First-principles data

Q: What does DFT (r2SCAN) give for Y2GeRuO8 (C2)?
A: The n(Y 4d) per atom summed over filled states is 1.1, the normalized first moment of the occupied Y 4d projected density of states about the VBM is -3.72 eV, the n(Ge 4s) per atom summed over filled states is 0.5, the normalized first moment of the occupied Ge 4s projected density of states about the VBM is -7.35 eV, the n(Ge 4p) per atom summed over filled states is 0.9 and the normalized first moment of the occupied Ge 4p projected density of states about the VBM is -4.44 eV.

Q: What does r²SCAN+rVV10 give for ordered Na1.5Li0.5PaTe3 (C2/m)?
A: The highest spin moment in any atom-centred sphere is 1.06 μB.

Task: estimate the r²SCAN+rVV10 result for Rb2PdBr2Cl2 (Cmmm).
Answer: absolute value of eQV_zz/h at the bromine nucleus 282 MHz, highest nuclear quadrupole resonance frequency of bromine 141 MHz, V_zz(Cl) 17.4 ×10²¹ V/m², η_Q(Cl) 0.18, absolute value of eQV_zz/h at the chlorine nucleus 34.4 MHz and highest nuclear quadrupole resonance frequency of chlorine 17.3 MHz

Q: What does DFT (r2SCAN) give for LaRu4Sb12 (Im-3)?
A: The DOS(E_F) is 0.49 per eV per atom.

Task: estimate the DFT (r2SCAN) result for CoPa2S6 (P21/c).
Answer: electron effective mass m* 2.90 m0

Q: What does r²SCAN shifted to the HSE06 gap give for magnesium imide (P6/m)?
A: The threshold energy for direct absorption of 1 per micrometer is 3.58 eV, the theoretical absorption onset energy minus bandgap is 0.07 eV, the threshold energy for direct absorption of 10 per micrometer is 4.55 eV, the linear absorption coefficient (direct transitions, 589 nm) is 0.00 per μm and the limiting efficiency of a 0.5-micrometre-thick solar cell based on the direct absorption spectrum is 0.9 %.

Q: What does DFT (r2SCAN) give for Ta4IrC2 (Cmcm)?
A: The ratio of absorption cross-section to particle volume for a small sphere suspended in water at wavelengths of 400 to 700 nm is 14 μm²/μm³ and the ratio of absorption cross-section to particle volume for a small sphere suspended in water at wavelengths of 700 to 1350 nm is 4.4 μm²/μm³.

Task: estimate the r²SCAN+rVV10 result for YAgUS4 (Imma).
Answer: partial DOS of Ag 4d states at E_F per eV and Ag atom 0.003, partial DOS of Y 4d states at E_F per eV and Y atom 0.067, partial DOS of U 6d states at E_F per eV and U atom 0.019, partial DOS of U 5f states at E_F per eV and U atom 0.46 and partial DOS of S 3p states at E_F per eV and S atom 0.014